According to HSE06, Lu incorporated on the Sc sublattice in Sc2HfIn in P4/mmm (1 out of 16) has a substitution energy of 0.16 eV.

At the PBEsol level, Cd incorporated on the Al sublattice in trititanium aluminide in Pm-3n (1 out of 8) shows a substitution energy of 0.73 eV.

At the PBEsol level, Zr incorporated on the Hf sublattice in HfNi2Si2 in P4/nmm (1 out of 8) shows a substitution energy of -0.31 eV.

According to HSE06, Sn incorporated on the In sublattice (6-fold site) in CsIn3 in F222 (1 out of 18) has a substitution energy of 0.40 eV.

According to rev-vdW-DF2, In incorporated on the Si sublattice (5-fold site) in Ca2Pt4GaSi3 in C222 (1 out of 9) (remark: doubtful: it includes the strain energy of another functional's geometry) has a substitution energy of 0.76 eV.

According to r2SCAN, As incorporated on the Si sublattice in YAu2Si2 in I4/mmm (1 out of 10) has a substitution energy of 0.36 eV.

According to PBEsol, Si incorporated on the Sb sublattice in AgCuSb in P4/nmm (1 out of 8) has a substitution energy of 0.40 eV.

According to PBEsol, Sb substituting for Si in Cu2ZnSiS4 in Pmn21 (1 in 4) has a substitution energy of 2.51 eV.

At the HSE06 level, Cl incorporated on the F sublattice (next to 6 F and 3 La) in trigonal lanthanum trifluoride (1 out of 54) shows a substitution energy of 3.20 eV.

According to optPBE-vdW, Ag substituting for Pd in PdNi2Sn in P4/mmm (1 in 8) (remark: doubtful: it includes the strain energy of another functional's geometry) has a substitution energy of 0.87 eV.

At the rVV10 level, Mg incorporated on the Hf sublattice (13-fold site) in Hf3Te2 in I4/mmm (1 out of 15) shows a substitution energy of 0.72 eV.

According to PBEsol, K incorporated on the Ba sublattice in BaPt2Zn2 in I4/mmm (1 out of 5) has a substitution energy of 1.84 eV.

According to PBEsol, Y incorporated on the Sn sublattice in Ti2Sn in P63/mmc (1 out of 12) has a substitution energy of 2.81 eV.

According to PBEsol, N substituting for S in CrSnS2 in P-1 (1 in 16) has a substitution energy of 0.73 eV.

At the r2SCAN level, Ga incorporated on the In sublattice in D022 Pd3In (1 out of 8) shows a substitution energy of 0.18 eV.

According to PBEsol, Br incorporated on the S sublattice (next to 2 Sn and 1 Zr) in ZrSn3S4Se4 in C2/m (1 out of 8) has a substitution energy of -0.73 eV.

According to PBEsol, Pb incorporated on the Zr sublattice in ZrNb3C2N2 in P4/mmm (1 out of 4) has a substitution energy of 7.93 eV.

At the vdW-DF-cx level, Cd incorporated on the Ga sublattice in orthorhombic lanthanum gallium oxide (1 out of 8) (remark: doubtful: it includes the strain energy of another functional's geometry) shows a substitution energy of 4.32 eV.

According to r2SCAN+SOC, Ba incorporated on the Sr sublattice in SrIrRh2Ga4 in R-3m (1 out of 4) has a substitution energy of 0.20 eV.

According to SG4, Cd substituting for Ga (9-fold site) in CaCo2Ga3 in Cmcm (1 in 12) (remark: doubtful: it includes the strain energy of another functional's geometry) has a substitution energy of 1.48 eV.

According to r2SCAN+rVV10, In incorporated on the Pb sublattice in calcium hexafluoroplumbate(IV) in Fm-3m (1 out of 4) has a substitution energy of 0.84 eV.

At the PET-OMat-S (machine-learned potential) level, Bi incorporated on the Te sublattice in Cu2CdSiS2Te2 in Fmm2 (1 out of 8) shows a substitution energy of 1.30 eV.

According to r2SCAN+D3(BJ), Sb incorporated on the Ta sublattice in Ba2TaRuO6 in Fm-3m (1 out of 4) has a substitution energy of 6.47 eV.

At the PBEsol level, B incorporated on the Ge sublattice in thortveitite-type indium digermanate (1 out of 6) shows a substitution energy of 0.76 eV.